First-principles data

ferroelectric o-phase (Pca21) Hf0.5Zr0.5O2 (111) layer between two grounded Ru (0001) contacts, 6 cation planes thick, ordered alloy, hcp Ru strained to fit the film, abrupt single-domain model, polarization counted from cubic fluorite, polarized from bottom to top, with one added O atom in the top electrode, one per 45 Å², neutral cell, planes counted from the interface that the polarization points away from
functional: r2SCAN+rVV10
remark: not checked against measurements
energy shift of the bands in cation layer 1 upon defect formation (E_F set to zero): 0.00 eV
energy shift of the bands in cation layer 2 upon defect formation (E_F set to zero): -0.02 eV
energy shift of the bands in cation layer 3 upon defect formation (E_F set to zero): -0.04 eV
energy shift of the bands in cation layer 4 upon defect formation (E_F set to zero): -0.06 eV
energy shift of the bands in cation layer 5 upon defect formation (E_F set to zero): -0.06 eV
energy shift of the bands in cation layer 6 upon defect formation (E_F set to zero): -0.06 eV